First-principles data

formula; system; theory; remark; binding energy (positive if bound) relative to interstitial H 5.4 Å into the amorphous Si3N4 (Fermi level at the VBM of Si) [eV]; binding energy (positive if bound) relative to interstitial H 5.4 Å into the amorphous Si3N4 (Fermi level at mid-gap of Si) [eV]; binding energy (positive if bound) relative to interstitial H 5.4 Å into the amorphous Si3N4 (Fermi level at the CBM of Si) [eV]
N dangling bond (backed by three Si) with added H near the interface of Si3N4 on Si(111); a-Si3N4 side of interface 1, d = 5.1 Å; r²SCAN; "one site in one model; a lower structure may be missing; not checked against measurements"; 1.25; 1.25; 1.01